First-principles data

formula  system  theory  remark  QCC C_Q for Zn-67 [MHz]
amorphous InGaZnO$_4$ (a-InGaZnO$_4$)  Zn atom (bonded to 3 O and 1 H; to 4 O without the defect; 1.88 Å from the defect) at an O vacancy holding one H (charge +1; as H on metal; the missing O was bonded to 2 In and 2 Zn; nearest metals In at 2.0 Å, Zn at 2.2 Å, Zn at 2.2 Å, In at 2.6 Å and Zn at 3.2 Å)  HSE06 on r²SCAN geometries  such values missed their lab check; a learned potential made the glass  32.0